First-principles data

1. amorphous In-Ga-Zn-O (In:Ga:Zn = 4:1:1), In atom (neighbours O at 2.14, 2.21, 2.21, 2.21, 2.28 and 2.29 Å; nearest metal Ga at 3.05 Å; 3.4 Å from the defect) at interstitial H (charge +1; as a hydroxyl; nearest metals Zn at 2.3 Å, Ga at 2.5 Å, In at 2.6 Å, In at 3.4 Å and In at 3.4 Å): LAK ΔSCF on r2SCAN geometries (remark: not checked against measurements; a learned potential made the glass; includes a lasting rearrangement of the glass; without the cell's charged background, about 0.2 eV higher per unit of positive charge) In 3d core-level binding energy shift relative to the In average in the defect-free film 0.14 eV
2. amorphous oxide of In and Zn in the atomic ratio 5:1, In atom (neighbours O at 2.10, 2.17, 2.20 and 2.23 Å; H at 1.75 Å; nearest metal In at 3.02 Å; 1.75 Å from the defect) at an O vacancy holding one H (charge -1; as H on metal; the missing O was bonded to 4 In; nearest metals In at 1.9 Å, In at 2.0 Å, In at 2.3 Å, In at 2.9 Å and Zn at 3.7 Å): r2SCAN ΔSCF (remark: not checked against measurements; a learned potential made the glass; it may ionize in a larger cell; metals trap two of the electrons, and in HSE06 such forms are almost never as stable as charge +1; without the cell's charged background, about 0.2 eV higher per unit of positive charge) In 3d core-level binding energy shift relative to the In average in the defect-free film -0.33 eV
3. amorphous In-Ga-Zn oxide (In:Ga:Zn = 3:2:1), In atom (with a share of the trapped electrons; neighbours O at 2.19, 2.20, 2.25, 2.33 and 2.50 Å; nearest metal In at 2.95 Å; 2.49 Å from the defect) at an O vacancy holding one H (charge -1; as H on metal; the missing O was bonded to 1 In, 1 Ga and 1 Zn; nearest metals In at 1.9 Å, Ga at 2.0 Å, Zn at 2.4 Å, In at 2.5 Å and Ga at 3.0 Å): LAK ΔSCF on r2SCAN geometries (remark: not checked against measurements; a learned potential made the glass; it may ionize in a larger cell; metals trap two of the electrons, and in HSE06 such forms are almost never as stable as charge +1; includes a lasting rearrangement of the glass; without the cell's charged background, about 0.2 eV higher per unit of positive charge) In 3d core-level binding energy shift relative to the In average in the defect-free film -0.25 eV